Calculated properties

La2IrPd3Al4 in P-4m2 / DFT (r2SCAN) / real part of the dielectric constant at a wavelength of 633 nm -5.0 / imaginary part of the dielectric function at 633 nm 16
Bi2Ta3S6 in P63/mcm / DFT (r2SCAN) / real part of the dielectric constant at a wavelength of 633 nm 7.4 / imaginary part of the dielectric function at 633 nm 9.9
ordered Ba0.5Ca0.5Pd2In in P-6m2 / DFT (r2SCAN) / real part of the dielectric constant at a wavelength of 633 nm -3.0 / imaginary part of the dielectric function at 633 nm 8.1
Pd5SbTe in P4/mmm / DFT (r2SCAN) / real part of the dielectric constant at a wavelength of 633 nm -5.8 / imaginary part of the dielectric function at 633 nm 11
YZn12 in I4/mmm / DFT (r2SCAN) / real part of the dielectric constant at a wavelength of 633 nm 3.9 / imaginary part of the dielectric function at 633 nm 36
In3Te in Imm2 / r2SCAN+rVV10 / real part of the dielectric constant at a wavelength of 633 nm 1.2 / imaginary part of the dielectric function at 633 nm 44
Cu8Ag in Immm / DFT (r2SCAN) / real part of the dielectric constant at a wavelength of 633 nm -11 / imaginary part of the dielectric function at 633 nm 7.8
Ir3Bi2S2 in C2/m / DFT (r2SCAN) / real part of the dielectric constant at a wavelength of 633 nm 9.3 / imaginary part of the dielectric function at 633 nm 16
Cs2KAg2F7 in I4/mmm / DFT (r2SCAN) / real part of the dielectric constant at a wavelength of 633 nm -0.51 / imaginary part of the dielectric function at 633 nm 0.51
La2AgZn3Ge4 in P-4m2 / DFT (r2SCAN) / real part of the dielectric constant at a wavelength of 633 nm 0.62 / imaginary part of the dielectric function at 633 nm 25
IrZnGa2 in Cmcm / DFT (r2SCAN) / real part of the dielectric constant at a wavelength of 633 nm 4.4 / imaginary part of the dielectric function at 633 nm 17
Gd2Zn6Ge3 in P-62m / DFT (r2SCAN) / real part of the dielectric constant at a wavelength of 633 nm 19 / imaginary part of the dielectric function at 633 nm 33
Ta4CuGaC2 in P-6m2 / DFT (r2SCAN) / real part of the dielectric constant at a wavelength of 633 nm -1.8 / imaginary part of the dielectric function at 633 nm 21
Ti2WSn in P4/mmm / DFT (r2SCAN) / real part of the dielectric constant at a wavelength of 633 nm 5.4 / imaginary part of the dielectric function at 633 nm 28
MgRuGa in I4mm / DFT (r2SCAN) / real part of the dielectric constant at a wavelength of 633 nm 5.5 / imaginary part of the dielectric function at 633 nm 13
Sc2HfAl9 in P4/mmm / DFT (r2SCAN) / real part of the dielectric constant at a wavelength of 633 nm 8.7 / imaginary part of the dielectric function at 633 nm 26